Simulation summary

With r2SCAN meta-GGA, we obtain for LiAg2Ge in No. 225 a magnetic moment per atom of 0.00 μ_B/atom. With r2SCAN meta-GGA, we obtain for YN6 in No. 176 a magnetic moment per atom of 0.00 μ_B/atom. With HSE06 hybrid DFT, we obtain for BaAlSiH in P3m1 a magnetic moment per atom of 0.00 μ_B/atom. Calculations on YPd2Be3 in No. 38 with r2SCAN meta-GGA yield a magnetic moment per atom of 0.00 μ_B/atom. With r2SCAN+D4, we obtain for AsIO4 in No. 15 a magnetic moment per atom of 0.00 μ_B/atom. Calculations on Zr2VO5(PO4) in Aem2 with DFT (PBEsol) yield a magnetic moment per atom of 0.00 μ_B/atom. Calculations on Nb2O3Br4 in No. 5 with r2SCAN+rVV10 yield a magnetic moment per atom of 0.00 μ_B/atom. Calculations on LiTi2Zn2Al in No. 123 with r2SCAN meta-GGA yield a magnetic moment per atom of 0.00 μ_B/atom. Calculations on Li4UO5 in No. 87 with r2SCAN+U yield a magnetic moment per atom of 0.00 μ_B/atom. With r2SCAN meta-GGA, we obtain for Sr6AgInN2 in No. 187 a magnetic moment per atom of 0.00 μ_B/atom. Calculations on Cs3PSe4 in Pnma with r2SCAN+rVV10 yield a magnetic moment per atom of 0.00 μ_B/atom. With HSE06+D3, we obtain for GeTe in P63mc a magnetic moment per atom of 0.00 μ_B/atom. Calculations on NaBr2 in No. 139 with r2SCAN+rVV10 yield a magnetic moment per atom of 0.00 μ_B/atom. Calculations on CdI2-type cobalt ditelluride with DFT (PBEsol) yield a magnetic moment per atom of 0.00 μ_B/atom. With r2SCAN+rVV10, we obtain for RbHS (rubidium bisulfide) in No. 129 a magnetic moment per atom of 0.00 μ_B/atom. With r2SCAN meta-GGA, we obtain for YCoGe2 in Cmcm a magnetic moment per atom of 0.00 μ_B/atom. With HSE06 hybrid DFT, we obtain for Li2MgS2 in P-3m1 a magnetic moment per atom of 0.00 μ_B/atom. Calculations on RhReAs2Te2 in No. 18 with r2SCAN+rVV10 yield a magnetic moment per atom of 0.00 μ_B/atom. With r2SCAN meta-GGA, we obtain for InHfS2 in R-3m a magnetic moment per atom of 0.00 μ_B/atom. With DFT (PBEsol), we obtain for ReBe2B in No. 164 a magnetic moment per atom of 0.00 μ_B/atom. Calculations on PbLa2Se4 in I-42d with r2SCAN+rVV10 yield a magnetic moment per atom of 0.00 μ_B/atom. Calculations on Be(OH)F in No. 33 with r2SCAN meta-GGA yield a magnetic moment per atom of 0.00 μ_B/atom. With r2SCAN meta-GGA, we obtain for cubic perovskite rubidium magnesium trifluoride in No. 221 a magnetic moment per atom of 0.00 μ_B/atom. Calculations on ZrTiSb in P4/nmm with r2SCAN+rVV10 yield a magnetic moment per atom of 0.00 μ_B/atom. With r2SCAN+rVV10, we obtain for Cs3Au3Bi2 in No. 166 a magnetic moment per atom of 0.00 μ_B/atom. With r2SCAN meta-GGA, we obtain for Bi2FeCrO6 (bismuth iron chromium oxide) in No. 146 a magnetic moment per atom of 0.20 μ_B/atom. Calculations on Sc3P2 in No. 62 with r2SCAN meta-GGA yield a magnetic moment per atom of 0.00 μ_B/atom. Calculations on MgH3SCl3 in No. 160 with r2SCAN meta-GGA yield a magnetic moment per atom of 0.00 μ_B/atom. Calculations on 3R-moly disulfide with r2SCAN+rVV10 yield a magnetic moment per atom of 0.00 μ_B/atom. With r2SCAN+rVV10, we obtain for Li3ScGeO5 in No. 1 a magnetic moment per atom of 0.00 μ_B/atom. Calculations on B2 NaCl in Pm-3m with r2SCAN+rVV10 yield a magnetic moment per atom of 0.00 μ_B/atom. Calculations on ThIrBeSi2 in No. 107 with rev-vdW-DF2 yield a magnetic moment per atom of 0.00 μ_B/atom.